Computed values

LiPt7 (Fm-3m), Ag substituting for Pt (next to 2 Li and 10 Pt), 1 in 28 | GGA-PBE | unit cell dimension a: 7.860 Å | average distance from the dopant site to its 12 nearest neighbors: 2.798 Å | relative change in volume per atom: 0.444 %
HfMoN2O2 (#12), (001) facet, 13.0 Å thick film | GGA-PBEsol | electron affinity: 5.7 eV
GeNbSb (#129), Bi replacing Sb (Bi_Sb), sublattice concentration 1/8 | PET-OMat-S (machine-learned potential) | substitution energy: 0.8 eV
In3Al2P2As3 (R3m), (11-20) surface, 4.1 Å film | r²SCAN | electron affinity: 3.6 eV